Computed values

Ca4SbPO (I4mm, #107) | r2SCAN meta-GGA | √⟨u²⟩ per Cartesian component for Ca at 298 K 0.108 Å | √⟨u²⟩ per Cartesian component for Sb at 298 K 0.087 Å | √⟨u²⟩ per Cartesian component for P at 298 K 0.096 Å | √⟨u²⟩ per Cartesian component for O at 298 K 0.088 Å
LaMgON (Pca21, #29) | r2SCAN meta-GGA (remark: signs depend on the cell's orientation) | electronic contribution to the electro-optic coefficient r13 0.49 pm/V | electronic contribution to the electro-optic coefficient r51 0.50 pm/V | electronic contribution to the electro-optic coefficient r33 1.20 pm/V | electronic contribution to the electro-optic coefficient r23 0.03 pm/V | electronic contribution to the electro-optic coefficient r42 0.02 pm/V
Sb4Te3 (R-3m, #166) | r2SCAN+rVV10 | average linear CTE at 100 K 14.0 ×10⁻⁶ K⁻¹ | average linear CTE at 200 K 15.0 ×10⁻⁶ K⁻¹ | average linear CTE at 300 K 15.2 ×10⁻⁶ K⁻¹ | average linear CTE at 400 K 15.3 ×10⁻⁶ K⁻¹ | average linear CTE at 500 K 15.2 ×10⁻⁶ K⁻¹
delafossite CuScO2 (R-3m, #166) | r2SCAN meta-GGA | hole Fröhlich coupling constant 2.1 | dimensionless Fröhlich coupling strength for conduction electrons 1.2